Task: estimate the BEEF-vdW result for the neutral hydrogen interstitial in MgCd2ZnSe4 [Pm] (32-atom cell, μi = μi(pure element)) (remark: doubtful: it includes the strain energy of another functional's geometry).
Answer: formation energy 2.00 eV

Task: estimate the PBEsol result for Al3In3Ga2P2As6 [Cm].
Answer: volume 24.0 Å³/atom

Q: What does HSE06 give for the neutral selenium vacancy (site 1 of 4) in a sheet of In7GaSe8 (calculated in a cell of 32 atoms) (remark: doubtful)?
A: The ionization potential is 5.65 eV.

Q: What does PBEsol give for Hf2ZnIn(110) surface [P4/mmm] (4.3 Å thin film)?
A: The surface energy is 1.66 J/m2.

Task: estimate the PET-OMat-S (machine-learned potential) result for SiGeO4 [C222_1].
Answer: energy of mixing from SiO2 and GeO2 in the P212121 structure 15.03 meV/atom

Task: estimate the HSE06 result for a neutral Ru vacancy (site 2 of 2) in Ti6Ru7Al16 [Fm-3m] (29-atom cell, from the pure elements) (remark: doubtful: it includes the strain energy of another functional's geometry).
Answer: formation energy 2.13 eV

Q: What does HSE06 give for an indium dopant on a silicon site in Nb4SiC2 [Cmcm] (sublattice concentration 1/6)?
A: The density of states within about 0.4 eV of the Fermi level is 0.313 states/eV per atom.

Task: estimate the PBEsol result for PdNi2Al3 [P4/mmm].
Answer: density of states within about 0.2 eV of the Fermi level 0.393 states/eV per atom

Task: estimate the PBEsol result for Ba3AlN3 [P6_3/m].
Answer: calculated band gap 0.32 eV

Q: What does r²SCAN give for the neutral lithium vacancy in Li2ZnGeO4 [Pmn2_1] (calculated in a cell of 32 atoms)?
A: The mean outward shift of the defect site's first shell of neighbours is 0.135 Å and the largest shift of a host atom is 0.198 Å.

Task: estimate the LDA result for the neutral thallium vacancy (12-fold site) in Tl5Te2Br [I4/mcm] (calculated in a cell of 32 atoms).
Answer: calculated widest gap near the Fermi level 0.292 eV and calculated gap between filled and empty levels 0.000 eV

Q: What does LDA give for Hf2IrSi2(100) surface [P4/mbm] (6.2 Å thin film) (remark: doubtful: it includes the strain energy of another functional's geometry)?
A: The surface energy is 2.47 J/m2.

Q: What does PBEsol give for a (110) film of Sr3CaZn2 (roughly 8 Å in thickness, outermost Ca sites occupied by Y)?
A: The calculated band gap is 0.00 eV.

Task: estimate the PBEsol result for Ca5Ag4Zn(101) surface [P4/mmm] (14.3 Å thin film).
Answer: work function 3.29 eV

Q: What does PBEsol give for a neutral Ag-on-Ta antisite in TaCo4Ag [F-43m] (24-atom cell, from the pure elements)?
A: The formation energy is 2.71 eV.

Q: What does OFR2 give for Cs2Ga2AsPO [Cm] (remark: doubtful)?
A: The hole mass (harmonic mean over directions) is 0.558 m_e.

Q: What does PBEsol give for a copper dopant on a magnesium site in MgZrIn6 [P4/mmm] (sublattice concentration 1/4)?
A: The substitution energy is 0.95 eV.

Task: estimate the r²SCAN+D3(BJ)-ATM result for FrCdI3(001) surface [C2/m] (6.1 Å thin film).
Answer: surface energy 0.10 J/m2

Task: estimate the HSE06 result for Ag2MnSnS4 [I-4].
Answer: calculated widest gap near the Fermi level 1.800 eV, calculated gap between filled and empty levels 1.800 eV and largest spin moment on one atom 4.421 μB
In experiments on Ag2MnSnS4 (monoclinic), the band gap is 2.0 eV.

Task: estimate the r²SCAN result for a gallium dopant on a germanium site in Nb4GeC2Sb [P-6m2] (sublattice concentration 1/4).
Answer: lattice constant a 3.295 Å, lattice constant c 12.89 Å, mean distance from the doped site to its 6 nearest neighbours 2.765 Å and change in volume per atom 0.005 %

Q: What does r²SCAN+rVV10 give for a rhodium dopant on a molybdenum site in scheelite-type SrMoO4 (12.5% Rh doping)?
A: The net spin moment of the cell is 1 μB and the largest spin moment on one atom is 0.382 μB.

Task: estimate the HSE06 result for a neutral Pt vacancy (next to 2 Mg, 8 Pt and 2 Sn) in MgPt6Sn [P4/mmm] (32-atom cell).
Answer: density of states within about 0.4 eV of the Fermi level 0.461 states/eV per atom

Task: estimate the HSE06 result for a neutral H interstitial in NiSn2 [Fm-3m] (24-atom cell).
Answer: density of states within about 0.4 eV of the Fermi level 0.287 states/eV per atom

Q: What does HSE06 give for Sc4C2SSe(11-20) surface [P-6m2] (5.2 Å thin film)?
A: The ionization potential is 4.41 eV.